Formula, Case, Functional, Remark, Result
gaseous Ga(tBu)3, name: tris(tert-butyl)gallium, ωB97X-D3(BJ), -, ZPE 9.945 eV
amorphous In2O3, "O atom (bonded to 4 In; 2.73 Å from the defect) at an O vacancy holding two H (charge 0; as two H on metals; the missing O was bonded to 4 In; nearest metals In at 2.0 Å, In at 2.2 Å, In at 2.3 Å, In at 2.6 Å and In at 3.7 Å)", DFT (r2SCAN), such values missed their lab check; a learned potential made the glass, ¹⁷O QCC (C_Q) 3.12 MHz; ηQ 0.61
NO on the Al-terminated (100) surface of RuAl, -, rev-vdW-DF2, -, closest N(ads)–Al(surf) contact 1.91 angstrom; closest N(ads)–Ru(surf) contact 2.31 angstrom; closest O(ads)–Al(surf) contact 1.95 angstrom; d(N–O) in the adsorbate 1.57 angstrom
the reaction Ti(NH)I4* → TiI4* + NH* on N/Ti-terminated TiN(100), -, harmonic transition-state theory on rev-vdW-DF2, this method missed its lab check on barriers; the saddle has no imaginary mode on a rigid slab, log10(kf/s⁻¹) at 200 °C -10.1; log10(kf/s⁻¹) at 300 °C -6.2; log10(kf/s⁻¹) at 400 °C -3.5
amorphous phase of In-Ga-Zn-O with 1:4:1 cation stoichiometry, "In atom (with a share of the trapped electrons; neighbours O at 2.13, 2.18, 2.20 and 2.26 Å; nearest metal Ga at 2.65 Å; 4.54 Å from the defect) at interstitial H (charge -1; as a hydroxyl; nearest metals Ga at 2.4 Å, In at 2.4 Å, Ga at 2.6 Å, Ga at 2.7 Å and Ga at 3.3 Å)", HSE06 ΔSCF on r2SCAN geometries, "not checked against measurements; a learned potential made the glass; metals trap two of the electrons, and in HSE06 such forms are almost never as stable as charge +1; includes a lasting rearrangement of the glass; without the cell's charged background, about 0.2 eV higher per unit of positive charge", XPS chemical shift ΔEb of the In 3d level relative to its mean in the defect-free film -0.61 eV
Si(111) with one H on each top Si atom, "etch step (*Si)Si(OH)3 + H2O(g) → *SiH + Si(OH)4(g) (H2O breaking the last Si-Si back bond), A = 1.15 nm² per surface cell", transition-state theory on HSE06-D3(BJ)//r2SCAN+rVV10, r2SCAN+rVV10 missed its lab check on barriers; the reference surface relaxed to a lower form, "log10 of the reaction rate per free site (s⁻¹) from the gas at 1 Torr and 25 °C -14.5; log10 of the reaction rate per free site (s⁻¹) from the gas at 1 Torr and 250 °C -7.5; log10 of the reaction rate per free site (s⁻¹) from the gas at 1 Torr and 600 °C -3.7; common logarithm of the elementary-step rate constant in s⁻¹ at 25 °C, referenced to the adsorbed state -10.6; common logarithm of the elementary-step rate constant in s⁻¹ at 250 °C, referenced to the adsorbed state -0.8; common logarithm of the elementary-step rate constant in s⁻¹ at 600 °C, referenced to the adsorbed state 4.4"
second transition state in the aqueous oxidation of the Ge-Ge bond of GeHF2-GeH3 (a cluster model of germanium) by peracetic acid, "3 further explicit waters, etchant at 1 mol/L, multistep oxidation; at this point: 2 Ge-O bonds form, Ge-Ge breaks and O-O breaks", ωB97M-V/SMD//B3LYP-D4, -, Ge–Ge(leaving group) Wiberg bond index 0.67; IAO charge on the central Ge atom 1.22 e; IAO charge q(Ge) of the leaving atom 0.27 e
rhombohedral yttrium oxyfluoride, Ru_i center, DD-RSH-CAM, a lower state may be missing; this method missed its lab check on levels, 0–0 transition energy for hole capture starting from charge state +1 5.17 eV; Franck–Condon shift for hole capture at charge +1 1.67 eV; average phonon energy ⟨ħω⟩ for hole trapping at a defect of charge +1 56 meV; lower bound on the electron–phonon coupling strength (Huang–Rhys S) for hole capture at defect charge +1 29.6; classical activation barrier to radiationless hole capture at a centre of charge +1 1.83 eV; photoluminescence peak energy for radiative recombination of a valence-band hole with the defect in charge state +1 3.50 eV
amorphous phase of In-Ga-Zn-O with 4:2:3 cation stoichiometry, "O atom (bonded to 1 In, 2 Ga and 1 Zn; 2.97 Å from the defect) at an O vacancy holding one H (charge -1; as H on metal; the missing O was bonded to 1 In, 1 Ga and 2 Zn; nearest metals In at 1.4 Å, In at 2.1 Å, In at 2.1 Å, Zn at 3.0 Å and Ga at 3.4 Å)", DFT (r2SCAN), "not checked against measurements; a learned potential made the glass; metals trap two of the electrons, and in HSE06 such forms are almost never as stable as charge +1; without the cell's charged background, about 0.2 eV higher per unit of positive charge; with the core hole its sign may differ", initial-state ΔBE(O 1s) vs. the O mean in the defect-free film 0.89 eV; defect-induced initial-state shift in the O 1s binding energy of the same atom -0.08 eV
reaction RuCl2(CO)3(g) + 2/3 SiH3CH3(g) → Ru(s) + 2/3 SiCl3CH3(g) + 3 CO(g) + H2(g), -, ωB97M(2) with measured sublimation enthalpies, the same calculation in ωB97M-V missed its lab check, reaction enthalpy at 298 K -0.45 eV
SiF2N(CH3)2 adsorbed on Ni/Si-terminated NiSi(010) (axes b < a < c), -, RPBE//rev-vdW-DF2, the same calculation in rev-vdW-DF2 missed its lab check, "formation energy against CH4(g), NH3(g), SiH4(g), HF(g) and H2(g) -0.68 eV"
a-Al2O3 with a surface OH coverage of 7.2 per nm², "reaction O-H* + Mo(NtBu)2(NMe2)2 → O-Mo(NtBu)2(NMe2)* + HNMe2 (Mo(NtBu)2(NMe2)2 = bis(tert-butylimido)bis(dimethylamido)molybdenum) at a full inhibitor layer of acetylacetone (enol) (bound by Hacac + OH* → C5H7O2* + H2O; 3.6 per nm²), slab cell with a surface area of 1.11 nm²", r2SCAN+rVV10, "a surface atom is drawn up, over an unknown barrier; an unconfirmed saddle; one patch of a glass that a learned potential made; the slab has a lower form", Bader net atomic charge of the reacting O at the saddle point -1.46 e; Bader net atomic charge of the reacting H at the saddle point 0.56 e; Bader net atomic charge of the reacting Mo at the saddle point 2.30 e; Bader net atomic charge of the reacting N at the saddle point -1.18 e